Computed values

The neutral V$_\text{Co}$ defect in MoIrCo$_2$ in P4/mmm, No. 123 (32-atom host supercell) was studied in r²SCAN+rVV10 (remark: doubtful), where its density of states within about 0.4 eV of the Fermi energy equals 0.801 states/eV per atom, its spin polarisation near the Fermi level equals -0.17 %, its net magnetic moment of the simulation cell (spin only) equals 8.413 μB and its highest spin moment of any atom equals 1.333 μB.
Within PBEsol+DMFT, the (100) Co$_2$Pt$_2$Ni$_5$ surface in C2/m, No. 12 (film thickness 10.2 Å) is found to have a largest lasting magnetic moment of any d shell in the paramagnetic regime of 1.817 μB and a largest equal-time local magnetic moment of any d shell of 1.964 μB.
Within DFT-PBEsol, Ga substituting for Si in Mg2Si in Pnma (1 in 16) is found to have an energy of substitution of 0.16 eV.
Within DFT (r2SCAN), Cr$_4$AgZnTe$_5$Se$_3$ in Cm, No. 8 is found to have a ΔH$_f$ of -0.54 eV atom⁻¹.
Ru substituting for Ga in rock-salt GaN in Fm-3m (1 in 16) was studied in DFT (r2SCAN) (remark: doubtful: the run may have ended in a false, metastable or unconverged electronic or spin state), where its energy of substitution equals 2.28 eV.
The Nb$_\text{Co}$ defect in CsCl-type CoSi in Pm$\bar{3}$m, No. 221 (x_Nb = 25%) was studied in HSE03, where its density of states within about 0.4 eV of the Fermi energy equals 0.385 states/eV per atom and its spin polarisation near the Fermi level equals -22.10 %.
MgGa$_3$ in Pm$\bar{3}$m, No. 221 was studied in r²SCAN+SOC, where its density of states within about 0.2 eV of the Fermi energy equals 0.326 states/eV per atom and its mean Fermi speed equals 13.28 10⁵ m/s.
Within DFT (r2SCAN), Sr$_2$PdAu$_5$Ga$_2$ in P4mm, No. 99 is found to have an optical reflectance for 589 nm light of 65.83 %, an optical constant n at 589 nm of 2.093, a 589 nm extinction coefficient of 3.865, an optical constant n at 193 nm of 1.331 and a 193 nm extinction coefficient of 1.497.